DFT results

[PBEsol at r2SCAN's lattice] β-N4Si3 in P63/m, interstitial hydrogen (H_i), q = -1, point group Cs: mean separation of the defect's hydrogen atom from 2 neighbouring silicon atoms = 1.609 Å